Simulation summary

With r²SCAN molecular dynamics, we obtain for the recoil ejection of SiHCl from the surface of slab of Si0.5Ge0.5(100)-(2×1) with each dimer atom capped by a single H and HCl subsequently added at an areal density of 3.3 nm⁻² (kick along the outward normal to the group SiHCl as a whole, which has 2 Si-Ge bonds to the surface and whose Si lies 3.49 Å below the highest atom, 1.22 nm² cell at 0 K) (remark: not checked against measurements) an estimated outward kinetic energy Ek retained by SiHCl after ejection by a recoil of 5.953 eV of 0.28 eV.